tetragonal Al<sub>4</sub>BeTl<sub>4</sub>Si<sub>2</sub>S<sub>13</sub> (space group I-4c2) was studied in r²SCAN, where its formation energy per atom equals -1.0 eV/atom. monoclinic SnMgCuNaS<sub>4</sub> (space group Pc) was studied in HSE06, where its formation energy per atom equals -0.9 eV/atom. Within r2SCAN+rVV10, LiMoAsO6 (space group P42nm) is found to have a formation energy per atom of -1.8 eV/atom. Within r2SCAN+U, rhombohedral Mo<sub>2</sub>Ag<sub>6</sub>O<sub>9</sub> (space group R-3m) is found to have a formation energy per atom of -1.0 eV/atom. tetragonal Au<sub>3</sub>Li (space group I4/mmm) was studied in r²SCAN, where its formation energy per atom equals -0.4 eV/atom. Within r²SCAN, Ho2PdSn6 (space group Cmmm) is found to have a formation energy per atom of -0.5 eV/atom. tetragonal Cu<sub>2</sub>LiCsS<sub>4</sub> (space group I-42m) was studied in r2SCAN+rVV10, where its formation energy per atom equals -0.7 eV/atom. Within HSE06, Zn5Re2N8 (space group P-4) is found to have a formation energy per atom of 0.0 eV/atom. orthorhombic BeZnTe<sub>2</sub> (space group Cmmm) was studied in r²SCAN, where its formation energy per atom equals -0.4 eV/atom. Within r²SCAN, Ni2Ge (space group Pnma) is found to have a formation energy per atom of -0.3 eV/atom. In the lab, it shows a formation enthalpy of -110.1 kJ/mol. Within HSE06, Ac3AlO6 (space group Cmc21) is found to have a formation energy per atom of -3.4 eV/atom. Within r2SCAN+rVV10, TlDy4In3Se8 (space group R-3m) is found to have a formation energy per atom of -1.5 eV/atom. trigonal Ga<sub>3</sub>InZrHf<sub>9</sub>C<sub>6</sub>Sb (space group P3m1) was studied in r²SCAN, where its formation energy per atom equals -0.8 eV/atom. Ag31Pb2Cu16O4(PO4)15 (space group P1) was studied in r²SCAN, where its formation energy per atom equals -1.2 eV/atom. Within r²SCAN, rhombohedral NbNaN<sub>2</sub> (space group R-3m) is found to have a formation energy per atom of -1.0 eV/atom. Within r2SCAN+rVV10, orthorhombic SnNi<sub>2</sub>Sb (space group Pmmn) is found to have a formation energy per atom of -0.3 eV/atom. Within r2SCAN+rVV10, triclinic Sn<sub>2</sub>Ga<sub>2</sub>In<sub>2</sub>ZnCdAs<sub>4</sub>P<sub>4</sub> (space group P1) (spin-paired calculation) is found to have a formation energy per atom of -0.3 eV/atom. orthorhombic FeAsO<sub>3</sub> (space group Pnma) was studied in r2SCAN+U, where its formation energy per atom equals -1.4 eV/atom. orthorhombic hafnium (space group Imm2) was studied in r²SCAN, where its formation energy per atom equals 0.1 eV/atom. Within r²SCAN, LiOsO4 (space group Cmmm) is found to have a formation energy per atom of -1.3 eV/atom. Within r²SCAN, orthorhombic Zn<sub>2</sub>NH<sub>2</sub>F<sub>3</sub> (space group Cmcm) is found to have a formation energy per atom of -1.6 eV/atom. cubic Tl<sub>2</sub>Si<sub>2</sub>O<sub>5</sub> (space group Fm-3m) was studied in HSE06, where its formation energy per atom equals -2.2 eV/atom. orthorhombic ordered TiGe<sub>0.5</sub>Si<sub>1.5</sub> (space group Amm2) was studied in r²SCAN, where its formation energy per atom equals -0.5 eV/atom. Within r2SCAN+rVV10, wurtzite-derived cadmium tin nitride is found to have a formation energy per atom of 0.1 eV/atom. Within r2SCAN+rVV10, cubic Bi<sub>3</sub>Sb<sub>5</sub>O<sub>12</sub> (space group I-43m) is found to have a formation energy per atom of -1.4 eV/atom. Within rev-vdW-DF2, rhombohedral Cu<sub>2</sub>SeI (space group R3m) is found to have a formation energy per atom of -0.1 eV/atom. monoclinic Zn<sub>7</sub>Fe<sub>24</sub>Ti (space group Cm) was studied in r²SCAN, where its formation energy per atom equals 0.0 eV/atom. Within r²SCAN, Sr7Si21N32 (space group Pm) is found to have a formation energy per atom of -1.3 eV/atom. Within r2SCAN+rVV10, Cs3SeS4 (space group P-1) is found to have a formation energy per atom of -0.9 eV/atom. Within r2SCAN+rVV10, tetragonal ruthenium monosilicide (space group P4/nmm) is found to have a formation energy per atom of -0.5 eV/atom. Measurements on RuSi (phase not stated) find a formation enthalpy of -67 kJ/mol (298 K). Within r²SCAN, LiSrAs (space group P-6m2) is found to have a formation energy per atom of -1.2 eV/atom. Au2Zr6Ti3N8 (space group P63/mmc) was studied in r²SCAN, where its formation energy per atom equals -1.6 eV/atom.